{"formula": "bcc Mo(211) roughened by a half-monolayer strip of its own atoms between two straight steps", "case": "steps spaced roughly 13.4 Å apart, supercell area A = 73 Å²", "xc": "LAK + Boltzmann transport", "remark": "the same calculation in r2SCAN missed its lab check", "degree of diffuse electron scattering, 1 - p (0 when purely specular)": 0.551, "excess resistivity × film thickness per surface, thick-film limit, mean over current directions [μΩ cm nm]": 6.53, "thickness times the resistivity added by one surface of a thick film, for [1-1-1] current running along the steps [μΩ cm nm]": 4.52, "thick-film resistivity increase times thickness per surface for current along [01-1], perpendicular to the steps [μΩ cm nm]": 8.52}